Simulation summary

low-density amorphous structure of InGaZnO4 at 5.53 grams per cubic centimetre, O atom (bonded to 1 Ga and 3 Zn; 3.79 Å from the defect) at interstitial H (charge -1; as a hydroxyl; nearest metals In at 2.5 Å, Ga at 2.5 Å, Ga at 2.6 Å, Zn at 2.6 Å and In at 3.1 Å) / LAK on r2SCAN geometries (remark: such values missed their lab check; a learned potential made the glass; metals trap two of the electrons, and in HSE06 such forms are almost never as stable as charge +1; includes a lasting rearrangement of the glass) / electric quadrupole coupling constant C_Q of the O-17 nucleus: 1.59 MHz